| Formula | Space group | Method | Remark | Result |
|---|---|---|---|---|
| Pb<sub>2</sub>CdSnTe<sub>4</sub> | Cmme | r2SCAN | - | density 7.381 g/cm³; mean distance to the nearest neighbour 3.139 Å; lattice constant a 8.996 Å; lattice constant b 12.84 Å; lattice constant c 9.009 Å |
| CrO | P4<sub>2</sub>/mmc | r2SCAN | not the ground state | density 4.831 g/cm³; mean distance to the nearest neighbour 1.989 Å; lattice constant a 2.973 Å; lattice constant c 5.289 Å; mean distance from the Cr site to its 4 nearest neighbours 1.989 Å |